DFT results

(100)-oriented La4SrTe5 surface (I4/mmm), 6.8 Å film by AM05 (remark: doubtful: it includes the strain energy of another functional's geometry) => surface energy 0.74 J/m²
V2CuGa (P21/m), (010) surface, 6.2 Å film by DFT-PBEsol => surface energy 2.19 J/m²
(10-11)-oriented AgCo2 surface (P-3m1), 4.5 Å film by DFT-PBEsol => surface energy 1.75 J/m²
(110)-oriented PdFe2Ti3 surface (P4/mmm), 10.1 Å film by hybrid DFT (HSE06) (remark: doubtful: it includes the strain energy of another functional's geometry) => surface energy 2.49 J/m²